m-ZrO<sub>2</sub>(-111) hydroxylated with 4.5 bridging OH nm⁻², reaction O-H* + Ru(EtCp)(NC4H4) → O-Ru(EtCp)* + pyrrole (Ru(EtCp)(NC4H4) = (ethylcyclopentadienyl)(pyrrolyl)ruthenium), lateral cell area 1.33 nm², under 10 Pa of gas
functional: transition-state theory on r2SCAN+rVV10
remark: not checked against measurements
Arrhenius activation energy for desorption of the gaseous product at 250 °C: 1.03 eV
log10(ν<sub>des</sub> / s⁻¹) of the gaseous product at 250 °C: 16.6
log10 of the desorption rate constant of the gaseous product in s⁻¹ at 250 °C: 6.7

pair of neutral P and Ni atoms in vacuum, lowest-lying state found, unrestricted orbitals
functional: scalar-relativistic r2SCAN
expectation value of the S² operator with the atoms 1.8 Å apart: 0.81

α-Sb<sub>2</sub>Te<sub>3</sub>, interstitial As (As<sub>i</sub>)
functional: r2SCAN+rVV10
QTAIM charge of the As atom with the defect in the -1 charge state: -0.30 e

Ga in place of one Si atom in the top plane of the Ru/Si-terminated CsCl-type RuSi(110) surface
functional: RPBE on rescaled rev-vdW-DF2 geometries
remark: the same calculation in rev-vdW-DF2 missed its lab check on pure metals
formation energy of substitutional Ga at the Si site relative to GaH<sub>3</sub>(g) − 3/2 H<sub>2</sub>(g) and Si(s): -1.23 eV
segregation energy relative to the equivalent site 4.2 Å below the surface (negative if this site is favored): -0.61 eV

atomic I adsorbed on Al/Ni-terminated NiAl(110) precovered with 4.3 I per nm², periodic surface cell of 0.94 square nanometres
functional: rev-vdW-DF2
sum of net atomic Bader charges over the adsorbate: -0.40 e
adsorption-induced work function shift Δφ: 0.18 eV
highest harmonic vibrational frequency of the adsorbate: 108 cm⁻¹

bare Cu(111), C atom (in C2H5; bonded to 3 H and C) of reacted ZnEt2 (split into C2H5Zn (on Cu) and C2H5 (on Cu)), coverage 0.67 per nm²
functional: r2SCAN+rVV10
remark: other products may be lower
smallest bond length d(C–H): 1.09 Å
distance from C to its farthest bonded H neighbor: 1.10 Å
bonded C–C distance: 1.54 Å
perpendicular height above the outermost heavy atom of the adsorbate-free substrate: 2.8 Å

gaseous GeCl(OH)2⁺, singlet, cation of: chlorodihydroxogermanium
functional: ωB97X-D3(BJ)
zero-point energy: 0.811 eV
lowest harmonic vibrational wavenumber: 175 cm⁻¹
harmonic wavenumber of the highest-frequency mode: 3802 cm⁻¹

polar orthorhombic (Pca21) ZrO2 with Be on 3.12% of the cation sites and compensating vacancies on 1.56% of the O sites, (001) film at +2% biaxial strain, one quasi-random Zr31BeO63 cell, single domain, axis 1 the long one and 3 along the polarization as counted from fluorite
functional: DFT (LDA)
remark: not checked against measurements
elastic stiffness constant C<sub>44</sub>: 76 GPa
elastic stiffness constant C<sub>55</sub>: 62 GPa
elastic stiffness constant C<sub>66</sub>: 96 GPa

antipolar ZrO<sub>2</sub> (orthorhombic, Pbca, No. 61) with site occupancies of 6.25% Gd (cation) and 3.12% F (anion), fully relaxed Zr<sub>30</sub>Gd<sub>2</sub>O<sub>62</sub>F<sub>2</sub> supercell, one special quasi-random structure
functional: DFT (r2SCAN)
remark: not checked against measurements
minimum pseudocubic lattice parameter: 5.068 Å
pseudocubic lattice parameter b<sub>pc</sub>, with a<sub>pc</sub> ≤ b<sub>pc</sub> ≤ c<sub>pc</sub>: 5.128 Å
length of the longest pseudocubic cell edge: 5.291 Å

clean RuAl(110) slab, N atom (in C2CoNO3; bonded to O and Co, and to Ru of the surface) of reacted Co(CO)3(NO) (split into C2CoNO3 (on Al and Ru) and CO (on Ru)), coverage 1.00 × 10¹⁴ cm⁻²
functional: r2SCAN on r2SCAN+rVV10 geometries
remark: other products may be lower
ground-state Bader charge of N: 0.01 e
Bader atomic charge q(N) in the core-hole final state, hole charge counted: -0.41 e
increase in the adsorbate's Bader electron population with the core hole (an overestimate of the charge transfer): 1.04

pair of neutral K and Ga atoms in vacuum, energies in the center-of-mass system, classical scattering by the repulsive branch of the lowest state identified
functional: scalar-relativistic Hartree-Fock
remark: not checked against measurements
diffusion cross section at 100 eV: 3.75 Å²
diffusion cross section at 300 eV: 2.10 Å²
diffusion cross section at 1000 eV: 1.05 Å²
diffusion cross section at 3000 eV: 0.518 Å²

bare molybdenum(110), reaction SiH3(NiPr2) → SiH2(NiPr2)* + H* (SiH3(NiPr2) = (diisopropylamino)silane) at a full inhibitor layer of aniline (bound by aniline → C6H6N* + ½ H2; 2.6 per nm²), less one molecule per cell,, lateral cell area 1.54 nm², under 10 Pa of gas
functional: transition-state theory on r2SCAN+rVV10
remark: not checked against measurements; from a constrained structure, not a true saddle; other bonds change too; the true top may be higher; with estimated vibrations
log10 of the net rate per site in s⁻¹ at 150 °C, ignoring competing reactions: 4.3
log10 of the net rate per site in s⁻¹ at 250 °C, ignoring competing reactions: 4.3
log10 of the net rate per site in s⁻¹ at 350 °C, ignoring competing reactions: 4.3

gaseous CrO2
functional: PBE0-D3(BJ)
open-shell broken-symmetry singlet energy relative to the triplet: 36.2 kJ mol⁻¹

cleavage of the Si–Si bond in the Si cluster model SiH<sub>2</sub>(OH)-SiH<sub>3</sub> by aqueous OH⁻, extra explicit waters: 3, etchant: 1 M, mechanism: associative
functional: LC-ωPBE-D3(BJ)/SMD//B3LYP-D4
remark: this method missed its lab check; the change with temperature is unreliable
lg(k/s⁻¹) per bond from Eyring theory at 80 °C and c(etchant) = 1 mol/L: 4.2

HfSiO4 (I41/amd), vacancy of O next to interstitial H, charge -3, C1 symmetry, atom: the defect's H, with 1 Si, 2 Hf and 1 O as neighbours
functional: DFT (r2SCAN)
on-site IFC along the stiffest principal axis (rest of the lattice fixed): 10.6 eV/Å²
on-site force constant along the intermediate principal axis (all other atoms fixed): 6.23 eV/Å²
on-site IFC (softest axis, other atoms fixed): 1.37 eV/Å²
harmonic zero-point energy difference (H minus D): 65 meV

O(2×2)/Ru(0001) surface with hcp-site O at 1/4 ML coverage, surface Ru atom (bonded to O and 9 Ru, and to Cl of the adsorbate; 1.1 Å below the adsorbate-free surface's top heavy atom; one of 4 alike) beside reacted Si2Cl6 (split into Cl4Si2 (on O and Ru) and 2 × Cl (on Ru)), coverage 0.99 × 10¹⁴ cm⁻²
functional: r2SCAN ΔSCF on r2SCAN+rVV10 geometries
remark: its lab check passed, but had no case like this; other products may be lower
Ru 3d5/2 binding energy (referenced to the Fermi level, calibrated to one measured line): 280.19 eV
Ru 3d5/2 relative binding energy (substrate line set to zero): 0.20 eV
initial-state contribution to the substrate-referenced ruthenium 3d5/2 binding-energy shift: 0.26 eV
final-state relaxation term in BE(Ru 3d5/2) − BE(substrate Ru 3d5/2): -0.06 eV

amorphous Si<sub>3</sub>N<sub>4</sub> with surface densities of 4.3 NH<sub>2</sub> and 4.3 NH per nm², reaction N-H* + Ru(PhEt)(Et-chd) → N-Ru(Et-chd)(PhEt·H)* (Ru(PhEt)(Et-chd) = (1-ethyl-1,4-cyclohexadiene)(ethylbenzene)ruthenium) at a full inhibitor layer of acetylacetone (enol) (bound by Hacac + NH2* → C5H7O2* + NH3; 3.4 per nm²), 1.16 nm² periodic slab model
functional: r2SCAN+rVV10
remark: not checked against measurements; crowded by its periodic images; from a constrained structure, not a true saddle; its edge-sharing tetrahedra may be unusually reactive; one patch of a glass that a learned potential made; the slab has a lower form
reaction barrier from the adsorbed state: 8.22 eV

H abstraction from adsorbed AlH<sub>2</sub>(CH<sub>3</sub>CH(CH<sub>3</sub>)O), giving AlH(CH<sub>3</sub>CH(CH<sub>3</sub>)O)* + H*, on Al-terminated Al<sub>3</sub>Ti(110)
functional: optB88-vdW//rev-vdW-DF2
remark: this method puts whole depositions too far uphill
reaction energy with each species adsorbed separately: 0.07 eV

aqueous cleavage of the Si-O bond of Si(OH)3-OSO2OH (a cluster model of SiO2 in sulfuric acid) by water (helped by H3PO4), extra explicit waters: 3, etchant: 1 M, mechanism: associative
functional: LC-ωPBE-D3(BJ)/SMD//B3LYP-D4
remark: this method missed its lab check; the change with temperature is unreliable
lg(k/s⁻¹) per bond from Eyring theory at 80 °C and c(etchant) = 1 mol/L: 6.4
lg(k/s⁻¹) per bond from Eyring theory at 160 °C and c(etchant) = 1 mol/L: 7.6

M-phase (P21/c) HfO<sub>2</sub> (-111) film with 5 layers of metal ions and vacuum on both sides, both in-plane lattice parameters strained by +3%, bare faces
functional: LDA on r2SCAN+rVV10 geometries
remark: not checked against measurements
specific surface energy (mean of both faces, relative to the equally strained crystal): 1.5 J m-2
total energy minus that of the strain-free bulk P21/c structure: 547.9 meV per cation
energy of the bulk counterpart under the same strain above the strain-free bulk P21/c phase: 114.7 meV per cation
magnitude of the vacuum-level offset between the two faces: 0.00 eV

2×1-reconstructed clean Si(001), reaction GeCl2(g) → GeCl2* (addition to dangling bonds; the Ge atom bridges the two sites) at neighbouring atoms of two dimers in one row (bare Si and bare Si), 2.36 nm² simulation cell
functional: HSE06-D3(BJ)//r2SCAN+rVV10
remark: not checked against measurements; a state with two lone dangling bonds may have a lower, spin-polarized form
reaction energy ΔE, separated reactants → product: -2.05 eV

gas-phase reaction B(OMe)3 + NH3 → B(NH2)(OMe)2 + MeOH
functional: ωB97M-V//PBE0-D3(BJ)
remark: not checked against measurements; the barrier from the reactants' complex may be much higher
single-step enthalpy of the transition state relative to separated reactants at 298 K: 102.8 kJ mol⁻¹
ΔG^‡ at 298 K, 1 bar for one step, referenced to isolated reactants: 148 kJ mol⁻¹
ΔG^‡ at 500 K, 1 bar for one step, referenced to isolated reactants: 179 kJ mol⁻¹
ΔG^‡ at 700 K, 1 bar for one step, referenced to isolated reactants: 208 kJ mol⁻¹

clean (111) surface of iridium, O atom (bonded to H and C, and to Ir of the surface) of intact adsorbed CF3COOH, coverage 0.98 × 10¹⁴ cm⁻²
functional: PBEsol ΔSCF on r2SCAN+rVV10 geometries
remark: not checked against measurements
oxygen 1s binding energy plus the work function of the adsorbate-free surface, relative to the 1s binding energy of oxygen bonded to hydrogen and carbon in CF<sub>3</sub>COOH vapor: -3.32 eV

InGaZnO<sub>4</sub> (amorphous, low density, 5.53 g/cm³), O atom (bonded to 1 Ga and 3 Zn; 2.91 Å from the defect) at interstitial H (charge +1; as a hydroxyl; nearest metals Ga at 2.4 Å, Ga at 2.6 Å, Zn at 2.6 Å, Zn at 2.9 Å and Ga at 3.0 Å)
functional: DFT (r2SCAN)
remark: such values missed their lab check; a learned potential made the glass
C_Q(¹⁷O): -3.77 MHz
quadrupolar asymmetry: 0.57

gas-phase reaction Ti(NMe2)2(OH)2 → Ti(NMe2)(OH)2 + NMe2
functional: CCSD(T)//PBE0-D3(BJ)
remark: not checked against measurements
BDE at 298 K: 315.1 kJ mol⁻¹

the aqueous cleavage of the In-O bond of In(OH)2(H2O)-OZn(OH)(H2O)2 (a cluster model of an oxide of In, Ga, Zn or Sn, such as IGZO or ITO) by water, 3 further explicit waters, in pure water, hydrolysis
functional: PBE0-D3(BJ)/SMD//B3LYP-D4
remark: this method missed its lab check; the metal has fewer neighbors than in many solids, so may react far more easily than its film; the metal may hold too few waters; ωB97M-V's barriers on metals are below measured ones; forms with a further bridge, which can be much lower, were left out
Gibbs free energy barrier at 25 °C (largest rise from the reactants or any preceding minimum): 38.9 kJ mol⁻¹
log10 of the pseudo-first-order Eyring rate constant per bond in s⁻¹ at 25 °C in pure water: 6.0

α-Ga<sub>2</sub>O<sub>3</sub> (No. 167), interstitial Zn (Zn<sub>i</sub>)
functional: hybrid DFT (HSE06)
nearest-neighbor Zn-O distance (charge state +2): 2.04 Å

clean Si(001)-2×1, with its top layer of Sb, reaction Sn (adatom) + Sb (top layer) → Sn (top layer) + Sb (adatom) (incorporation of an adatom), computational cell spanning 2.36 nm^2
functional: HSE06-D3(BJ)//r2SCAN+rVV10
remark: not checked against measurements; includes a rearrangement of the surface
incorporation energy (negative if favourable): 0.77 eV

the fcc Cu(111) / D513 Cu2Al3(11-20) junction, listed from the bottom up, matched at 20:3 surface cells, strained by up to 1.6%, each crystal's close-packed rows turned from the last one's by 13°
functional: DFT (r2SCAN)
remark: an idealized interface
d<sub>⊥</sub> between lower Cu and upper Cu<sub>2</sub>Al<sub>3</sub>: 2.12 Å
minimum Cu–Al distance across the lower Cu/upper Cu<sub>2</sub>Al<sub>3</sub> interface: 2.36 Å
shortest Cu-Cu distance (between the lower Cu and the upper Cu2Al3): 2.41 Å

surface reaction SiH<sub>3</sub>_ads → SiH<sub>2</sub>_ads + H_ads on single-crystal Ni(111)
functional: r2SCAN+rVV10//rev-vdW-DF2
remark: the same calculation in rev-vdW-DF2 missed its lab check
intrinsic activation energy of the surface step, from the adsorbed reactant: 0.05 eV

Ni(CO)<sub>4</sub>(ads) on (Ni,Si)-terminated NiSi(111) (Si precoverage = 2.6 atoms/nm²), periodic surface cell of 1.16 square nanometres
functional: rev-vdW-DF2
sum of net atomic Bader charges over the adsorbate: -0.06 e
adsorption-induced work function shift Δφ: -0.06 eV
highest harmonic vibrational frequency of the adsorbate: 2097 cm⁻¹

Rh (No. 225), self-supporting film (orientation (100), thickness 1.14 nm), slab of 6 atomic layers, ordered N adlayer (6.9 atoms/nm²) on the top surface, 300 K, transport along [001]
functional: PBEsol on rescaled r2SCAN geometries
remark: not checked against measurements
ballistic conductance per unit width at E − E<sub>F</sub> = -0.2 eV: 20.6 G₀/nm
ballistic conductance per unit width at E − E<sub>F</sub> = -0.1 eV: 21.0 G₀/nm
ballistic conductance per unit width at E − E<sub>F</sub> = +0.1 eV: 22.4 G₀/nm
ballistic conductance per unit width at E − E<sub>F</sub> = +0.2 eV: 21.7 G₀/nm